Simulation summary

r2SCAN meta-GGA run on MgAg6Bi [P-6m2], neutral Bi-on-Ag antisite (site 2 of 2), 24-atom cell finished: average outward breathing displacement of the defect's nearest neighbours = 0.096 Å, maximum displacement of a host atom from its unrelaxed position = 0.187 Å
r2SCAN meta-GGA run on Zn₆MgTe₇ [R3m], neutral vacancy on the zinc sublattice (site 6 of 6), periodic cell with 42 atoms finished: average outward breathing displacement of the defect's nearest neighbours = -0.126 Å, maximum displacement of a host atom from its unrelaxed position = 0.134 Å
r2SCAN meta-GGA run on Al₂NiRu₄Ti [R3̄m], neutral vacancy on the ruthenium sublattice (14-fold site), periodic cell with 32 atoms finished: average outward breathing displacement of the defect's nearest neighbours = -0.031 Å, maximum displacement of a host atom from its unrelaxed position = 0.172 Å
r2SCAN meta-GGA run on Ga₆P₄AsSb [Pm], neutral antimony-on-phosphorus antisite (site 1 of 4), periodic cell with 24 atoms finished: average outward breathing displacement of the defect's nearest neighbours = 0.158 Å, maximum displacement of a host atom from its unrelaxed position = 0.175 Å
HSE06 hybrid DFT run on AlB₄N₅ [I4̄], neutral aluminum-on-boron antisite, periodic cell with 30 atoms finished: average outward breathing displacement of the defect's nearest neighbours = 0.190 Å, maximum displacement of a host atom from its unrelaxed position = 0.206 Å
r2SCAN meta-GGA run on AlCsH₂ [Cmcm], neutral vacancy on the hydrogen sublattice, periodic cell with 64 atoms finished: average outward breathing displacement of the defect's nearest neighbours = 0.080 Å, maximum displacement of a host atom from its unrelaxed position = 0.223 Å
r2SCAN meta-GGA run on Pt₂CoZr [I4/mmm], neutral platinum-on-cobalt antisite, periodic cell with 36 atoms finished: average outward breathing displacement of the defect's nearest neighbours = 0.028 Å, maximum displacement of a host atom from its unrelaxed position = 0.045 Å
r2SCAN meta-GGA run on CuYS₂ [P2₁/c], neutral vacancy on the copper sublattice, periodic cell with 32 atoms finished: average outward breathing displacement of the defect's nearest neighbours = 0.007 Å, maximum displacement of a host atom from its unrelaxed position = 0.129 Å
r2SCAN meta-GGA run on GaAuZr₄ [P4/mcc], neutral vacancy on the gallium sublattice, periodic cell with 24 atoms finished: average outward breathing displacement of the defect's nearest neighbours = 0.008 Å, maximum displacement of a host atom from its unrelaxed position = 0.061 Å
r2SCAN meta-GGA run on Ni₂YbSi₂ [I4/mmm], neutral vacancy on the ytterbium sublattice, periodic cell with 25 atoms finished: average outward breathing displacement of the defect's nearest neighbours = -0.006 Å, maximum displacement of a host atom from its unrelaxed position = 0.032 Å
r2SCAN meta-GGA run on Al₃In₄As₄Sb₃ [Cm], neutral vacancy on the indium sublattice (next to 3 As and 1 Sb), periodic cell with 42 atoms finished: average outward breathing displacement of the defect's nearest neighbours = -0.679 Å, maximum displacement of a host atom from its unrelaxed position = 2.466 Å
r2SCAN meta-GGA run on ZnAg₂AsS₄ [I4̄], neutral vacancy on the zinc sublattice, periodic cell with 32 atoms finished: average outward breathing displacement of the defect's nearest neighbours = -0.079 Å, maximum displacement of a host atom from its unrelaxed position = 0.287 Å
r2SCAN meta-GGA run on Na₂SVO₄F₃ [P1̄], neutral vanadium-on-sulfur antisite, periodic cell with 44 atoms finished: average outward breathing displacement of the defect's nearest neighbours = 0.227 Å, maximum displacement of a host atom from its unrelaxed position = 0.266 Å
r2SCAN meta-GGA run on La3In3Ga [P-1], neutral La vacancy (8-fold site), 28-atom cell finished: average outward breathing displacement of the defect's nearest neighbours = 0.015 Å, maximum displacement of a host atom from its unrelaxed position = 0.352 Å
r2SCAN meta-GGA run on Pb₇S₄Se₃ [Cm], neutral vacancy on the selenium sublattice (site 2 of 3), periodic cell with 42 atoms finished: average outward breathing displacement of the defect's nearest neighbours = -0.114 Å, maximum displacement of a host atom from its unrelaxed position = 0.120 Å
r2SCAN meta-GGA run on Pt₂Nb₃Ti₄ [P3̄m1], neutral vacancy on the niobium sublattice (14-fold site), periodic cell with 36 atoms finished: average outward breathing displacement of the defect's nearest neighbours = -0.043 Å, maximum displacement of a host atom from its unrelaxed position = 0.176 Å
r2SCAN meta-GGA run on Ru2NiCu [P4/mmm], neutral Cu-on-Ru antisite, 36-atom cell finished: average outward breathing displacement of the defect's nearest neighbours = 0.008 Å, maximum displacement of a host atom from its unrelaxed position = 0.063 Å
r2SCAN meta-GGA run on Cu2NiSiO5 [C2/m], neutral Ni-on-Cu antisite (4-fold site), 36-atom cell finished: average outward breathing displacement of the defect's nearest neighbours = -0.063 Å, maximum displacement of a host atom from its unrelaxed position = 0.088 Å
r2SCAN meta-GGA run on NiTiSi₄ [C2/m], neutral vacancy on the nickel sublattice, periodic cell with 36 atoms finished: average outward breathing displacement of the defect's nearest neighbours = -0.070 Å, maximum displacement of a host atom from its unrelaxed position = 0.323 Å
r2SCAN meta-GGA run on InSbTe₂ [P4/mmm], neutral antimony-on-indium antisite, periodic cell with 32 atoms finished: average outward breathing displacement of the defect's nearest neighbours = -0.038 Å, maximum displacement of a host atom from its unrelaxed position = 0.044 Å
HSE06 hybrid DFT run on AlGa₃In₃As₇ [P1], neutral arsenic-on-indium antisite (site 2 of 3), periodic cell with 28 atoms finished: average outward breathing displacement of the defect's nearest neighbours = -0.003 Å, maximum displacement of a host atom from its unrelaxed position = 0.101 Å
r2SCAN meta-GGA run on V₂Nb₃HfN₆ [P3m1], neutral vacancy on the nitrogen sublattice (site 1 of 6), periodic cell with 48 atoms finished: average outward breathing displacement of the defect's nearest neighbours = 0.010 Å, maximum displacement of a host atom from its unrelaxed position = 0.135 Å
r2SCAN meta-GGA run on IrNi2Ge [P4/mmm], neutral Ni vacancy, 32-atom cell finished: average outward breathing displacement of the defect's nearest neighbours = -0.028 Å, maximum displacement of a host atom from its unrelaxed position = 0.061 Å
DFT (PBEsol) run on Mg3Cd3Zn2O8 [Amm2], neutral O vacancy (next to 2 Mg and 4 Zn), 32-atom cell finished: average outward breathing displacement of the defect's nearest neighbours = -0.010 Å, maximum displacement of a host atom from its unrelaxed position = 0.486 Å
r2SCAN meta-GGA run on GaPd₁₄V [P4/mmm], neutral gallium-on-palladium antisite (site 5 of 5), periodic cell with 32 atoms finished: average outward breathing displacement of the defect's nearest neighbours = -0.036 Å, maximum displacement of a host atom from its unrelaxed position = 0.379 Å
r2SCAN meta-GGA run on CuPd₃SrB [P6/mmm], neutral vacancy on the boron sublattice, periodic cell with 36 atoms finished: average outward breathing displacement of the defect's nearest neighbours = 0.022 Å, maximum displacement of a host atom from its unrelaxed position = 0.120 Å
HSE06 hybrid DFT run on HfY₂O₅ [C2/c], neutral vacancy on the yttrium sublattice, periodic cell with 32 atoms finished: average outward breathing displacement of the defect's nearest neighbours = 0.243 Å, maximum displacement of a host atom from its unrelaxed position = 0.738 Å
r2SCAN meta-GGA run on SnZn₂Sc₂ [P4/mbm], neutral vacancy on the scandium sublattice, periodic cell with 30 atoms finished: average outward breathing displacement of the defect's nearest neighbours = -0.014 Å, maximum displacement of a host atom from its unrelaxed position = 0.087 Å
r2SCAN meta-GGA run on RuRh2Ga3 [P4/mmm], neutral Ga vacancy (14-fold site), 24-atom cell finished: average outward breathing displacement of the defect's nearest neighbours = -0.012 Å, maximum displacement of a host atom from its unrelaxed position = 0.084 Å
r2SCAN meta-GGA run on GaScO₃ [R3], neutral gallium-on-scandium antisite (site 1 of 2), periodic cell with 40 atoms finished: average outward breathing displacement of the defect's nearest neighbours = -0.063 Å, maximum displacement of a host atom from its unrelaxed position = 0.143 Å
HSE06 hybrid DFT run on Zn₄Mg₂S₃Se₃ [Pm], neutral vacancy on the selenium sublattice (site 2 of 3), periodic cell with 24 atoms finished: average outward breathing displacement of the defect's nearest neighbours = -0.184 Å, maximum displacement of a host atom from its unrelaxed position = 0.820 Å
r2SCAN meta-GGA run on GaRuSc [P6̄2m], neutral ruthenium-on-gallium antisite (next to 3 Ru and 6 Sc), periodic cell with 27 atoms finished: average outward breathing displacement of the defect's nearest neighbours = -0.044 Å, maximum displacement of a host atom from its unrelaxed position = 0.112 Å